Task: estimate the HSE06 result for Ge substituting for Si in ThSi2-type YSi2 in I41/amd (1 in 20).
Answer: substitution energy 0.09 eV

Task: estimate the MACE-MPA-0 (machine-learned potential) result for a P<sub>S</sub> center (site 4 of 4) in SnPb<sub>2</sub>S<sub>2</sub>Se in Pm, no. 6 (on 1 of 8 sublattice sites).
Answer: substitution energy 1.47 eV